First-principles data

At the HSE06 level, Hf3ZrB2S2 (P3m1) (remark: doubtful: it includes the strain energy of another functional's geometry) shows an energy of formation of -1.3 eV/atom.

According to r²SCAN+D3(BJ), ordered Ga0.8Al0.2Sb (Imm2) has an energy of formation of -0.2 eV/atom.

At the RPA@r²SCAN level, half-Heusler ScAuPb shows an energy of formation of -0.6 eV/atom.

At the TPSS level, LuTlS2 (R-3m) (remark: doubtful: it includes the strain energy of another functional's geometry) shows an energy of formation of -1.6 eV/atom.

At the SevenNet-l3i5 (machine-learned potential) level, MgLaZn2Ge2 (P-3m1) shows an energy of formation of -0.4 eV/atom.

According to PBEsol, LiSc2TaO6 (R3) has an energy of formation of -3.2 eV/atom.

At the r2SCAN level, SnPb5C4Ge2 (P1) shows an energy of formation of 1.0 eV/atom.

According to r²SCAN+rVV10, NiCu7 (Fm-3m) has an energy of formation of 0.0 eV/atom.

At the r2SCAN level, rhombohedral double perovskite Ba2BiSbO6 shows an energy of formation of -2.3 eV/atom.

According to LDA, CoPtNi2 (P4/mmm) has an energy of formation of 0.0 eV/atom.

According to LAK, Al3Ga5P3As4Sb (Pm) (remark: doubtful: it includes the strain energy of another functional's geometry) has an energy of formation of -0.5 eV/atom.

According to PBEsol, Rh2PdSi2 (P4/mbm) has an energy of formation of -0.8 eV/atom.

At the SevenNet-0 (machine-learned potential) level, diniobium nitride (P6_3/mmc) shows an energy of formation of -0.5 eV/atom. Measurements on Nb2N (phase not stated) find a formation enthalpy of -256 kJ/mol, or -0.884 eV/atom.

According to LAK, HfVSe2Te2 (P2/m) (remark: doubtful: it includes the strain energy of another functional's geometry) has an energy of formation of -0.8 eV/atom.

According to PET-OMAD-S (machine-learned potential), WIr (I4_1/amd) has an energy of formation of -0.2 eV/atom.

According to LDA, V2IrRh5 (I4/mmm) (remark: doubtful: it includes the strain energy of another functional's geometry) has an energy of formation of -0.4 eV/atom.

According to PBEsol, ScIn3AlN5 (R3m) has an energy of formation of -0.5 eV/atom.

According to HSE06, LuInOSe2 (P4/nmm) has an energy of formation of -1.8 eV/atom.

According to HSE06, Ti6RhTe2 (P-62m) (remark: doubtful: it includes the strain energy of another functional's geometry) has an energy of formation of -0.6 eV/atom.

According to PET-OMat-S (machine-learned potential), Be2Cd2S3Te (R3m) has an energy of formation of -0.6 eV/atom.

At the PBEsol level, RbKIn2PbSn (Imm2) shows an energy of formation of -0.2 eV/atom.

According to PET-OMAD-S+D3(BJ) (machine-learned potential), Mg2TeSe (P4/mmm) (1 + 1 superlattice) has an energy of formation of -1.0 eV/atom.

According to MS-B86bl, B20 CoSi (P213) (remark: doubtful: it includes the strain energy of another functional's geometry) has an energy of formation of -0.6 eV/atom. In the lab, CoSi (P213) shows a formation enthalpy of -100 kJ/mol (298 K).

According to PBEsol, RbBeAs (P-6m2) has an energy of formation of -0.3 eV/atom.